Simulation summary

When the (101) face of V3Mo2Rh in #123 (film 5.7 angstroms in thickness) is calculated with r²SCAN, the surface energy γ is 3.0 J/m^2.
We ran GGA-PBEsol on the (110) face of TaWCr2 in #225 (film 8.6 angstroms in thickness) and found that its surface energy γ is 3.3 J/m^2.
When the (110) face of Ta8Nb in #139 (film 20.9 angstroms in thickness) is calculated with HSE06 (remark: doubtful: it includes the strain energy of another functional's geometry), the surface energy γ is 2.6 J/m^2.
When the (100) face of WCo2Pt in #119 (film 5.5 angstroms in thickness) is calculated with HSE06 (remark: doubtful: it includes the strain energy of another functional's geometry), the surface energy γ is 2.5 J/m^2.
When the (001) face of Sr2P in #227 (film 12.5 angstroms in thickness) is calculated with SevenNet-l3i5 (machine-learned potential), the surface energy γ is 0.4 J/m^2.
When the (110) face of TaMo8 in #139 (film 13.3 angstroms in thickness) is calculated with HSE12s (remark: doubtful: it includes the strain energy of another functional's geometry), the surface energy γ is 3.4 J/m^2.
We ran vdW-DF2 on the (110) face of Y3CoTe in #11 (film 10.4 angstroms in thickness) (remark: doubtful: it includes the strain energy of another functional's geometry) and found that its surface energy γ is 0.9 J/m^2.
We ran GGA-PBEsol on the (100) face of GdTe2 (gadolinium ditelluride) in #129 (film 6.6 angstroms in thickness) and found that its surface energy γ is 0.8 J/m^2.
When the (100) surface of SnS in P4/nmm (10.4 Å film) is calculated with LDA (remark: doubtful: it includes the strain energy of another functional's geometry), the surface energy γ is 0.4 J/m^2.
When the (110) face of RhGaSb in #216 (film 8.6 angstroms in thickness) is calculated with PET-OMat-S (machine-learned potential), the surface energy γ is 0.8 J/m^2.
We ran r²SCAN on the (110) face of Sc3Ru2Co in #123 (film 8.9 angstroms in thickness) and found that its surface energy γ is 2.1 J/m^2.
We ran r²SCAN on the (11-20) face of KCrSeTe in #160 (film 3.9 angstroms in thickness) and found that its surface energy γ is 0.3 J/m^2.
When the (010) face of MoInO4 in #65 (film 13.6 angstroms in thickness) is calculated with r2SCAN+rVV10, the surface energy γ is 1.0 J/m^2.
We ran PET-OMat-S (machine-learned potential) on the (110) face of WMn2Ga in #123 (film 6.3 angstroms in thickness) and found that its surface energy γ is 2.2 J/m^2.
We ran optPBE-vdW on the (100) face of Rh3Ni in #139 (film 3.7 angstroms in thickness) (remark: doubtful: it includes the strain energy of another functional's geometry) and found that its surface energy γ is 2.4 J/m^2.
We ran WC on the (111) surface of Ag3ZnIn8 in Pm-3m (11.3 Å film) (remark: doubtful: it includes the strain energy of another functional's geometry) and found that its surface energy γ is 0.6 J/m^2.
We ran r2SCAN+SOC on the (110) face of Au5Ag4Zn in #123 (film 8.1 angstroms in thickness) (remark: doubtful: it includes the strain energy of another functional's geometry) and found that its surface energy γ is 1.1 J/m^2.
We ran GGA-PBEsol on the (110) face of Cr4Al in #87 (film 13.6 angstroms in thickness) and found that its surface energy γ is 3.7 J/m^2.
We ran HSE06 on the (10-10) face of Hf2PdP2 in #194 (film 13.5 angstroms in thickness) (remark: doubtful: it includes the strain energy of another functional's geometry) and found that its surface energy γ is 2.0 J/m^2.
When the (110) surface of PtAu3 in P4/mmm (6.1 Å film) is calculated with GGA-PBEsol, the surface energy γ is 1.4 J/m^2.
When the (100) face of In2AlPSb2 in #119 (film 4.4 angstroms in thickness) is calculated with GGA-PBEsol, the surface energy γ is 0.5 J/m^2.
We ran MACE-MPA-0 (machine-learned potential) on the (101) face of BaCo2Si2 in #139 (film 11.1 angstroms in thickness) and found that its surface energy γ is 1.2 J/m^2.
When the (0001) face of NbRu3 in #194 (film 4.3 angstroms in thickness) is calculated with rMS-RPBEl (remark: doubtful: it includes the strain energy of another functional's geometry), the surface energy γ is 2.3 J/m^2.
We ran LDA on the (11-20) face of Mg2Ag3In in #164 (film 4.7 angstroms in thickness) (remark: doubtful: it includes the strain energy of another functional's geometry) and found that its surface energy γ is 0.9 J/m^2.
When the (110) surface of BaAg2Sb2 in P4/nmm (7.2 Å film) is calculated with GGA-PBEsol, the surface energy γ is 0.7 J/m^2.
We ran r²SCAN on the (110) face of Li2NiIn in #216 (film 6.5 angstroms in thickness) and found that its surface energy γ is 1.0 J/m^2.
We ran r²SCAN on the (010) face of Cu2CdSiS3Se in #8 (film 7.7 angstroms in thickness) and found that its surface energy γ is 0.6 J/m^2.
When the (100) face of CaAu2GaAl in #119 (film 8.3 angstroms in thickness) is calculated with r²SCAN, the surface energy γ is 1.0 J/m^2.
We ran PET-OMAD-S (machine-learned potential) on the (11-20) face of Ag2AuIn in #156 (film 4.5 angstroms in thickness) and found that its surface energy γ is 0.9 J/m^2.
We ran GGA-PBEsol on the (001) face of TaSi in #198 (film 7.5 angstroms in thickness) and found that its surface energy γ is 2.5 J/m^2.
When the (001) face of CaMg4Au2 in #136 (film 8.9 angstroms in thickness) is calculated with HSE06 (remark: doubtful: it includes the strain energy of another functional's geometry), the surface energy γ is 0.9 J/m^2.
We ran PET-MAD-S 1.6 (machine-learned potential) on the (010) face of ordered InP0.5As0.5 in #31 (film 17.0 angstroms in thickness) and found that its surface energy γ is 0.6 J/m^2.